We ran PBEsol at r2SCAN's lattice on Mg on Si's site in β-Si3N4 (P63/m) (charge 0, Cs symmetry) and found that its mean distance from Mg to 4 N neighbours (for the defect's Mg) is 1.942 Å.